| formula | space group | system | functional | remark | result |
|---|---|---|---|---|---|
| Al6CoSi2 | P-62m | - | r²SCAN | - | shear modulus 69 GPa; modulus of elasticity in tension 169 GPa |
| GeSi31O64 | C2 | - | HSE | - | computed energy gap 7.37 eV |
| (110)-oriented Ni3Ta2 surface | P4/nmm | - | r²SCAN | on (110), C next to Ta, H to Ni and Ta | r2SCAN E_act for CH4_ads dissociation 0.62 eV; dissociative adsorption barrier of gas-phase CH4 (r2SCAN) 0.396 eV; transition-state energy ETS for dissociative adsorption of CH4 (r²SCAN) 0.40 eV |
| (010)-oriented Nb3B4 surface | Immm | slab: large | RPBE | - | energy of oxygen adsorption with the revised Perdew–Burke–Ernzerhof (RPBE) functional -2.585 eV |
| (100)-oriented Cu3Pd4Ge surface | I4/mmm | - | RPBE | on (100), nearest to Cu and Pd | RPBE activation energy for CO2 dissociation from the gas phase 1.82 eV; DFT-RPBE transition state energy for dissociative chemisorption of CO2 1.82 eV; RPBE dissociative adsorption energy of CO2 (adjacent fragments) 1.14 eV |
| Ga2BaAs2 | P2/m | - | r2SCAN+rVV10 | - | mean surface energy of the equilibrium morphology 0.56 J m⁻²; percentage area of the main crystallographic form in the equilibrium habit 65 %; ECS flatness 1.13; particle elongation (Gibbs–Wulff construction) 1.11; equilibrium morphology sphericity 0.818; nanoparticle formation energy (size 5 nm) -0.658 eV atom⁻¹ |
| VIn24Si11S36 | P1 | - | r²SCAN | - | volume 26.7 A^3/atom |
| NaCl-type PaC | - | non-spin-polarized | r²SCAN | - | density 12.27 g/cm^3; cohesion energy 7.57 eV atom⁻¹; N(EF) 0.772 per eV per atom |
| ZrLi4O4 | Cmcm | - | HSE | - | computed direct band gap 6.39 eV |
| PdLaSbO6 | P312 | - | HSE | - | computed energy gap 3.55 eV |
| K2GeSe3 | P-1 | - | r2SCAN+rVV10 | - | formation enthalpy -1.01 eV atom⁻¹ |
| Bi3InS6 | P21/m | no spin | r2SCAN+rVV10 | - | volume 25.4 A^3/atom |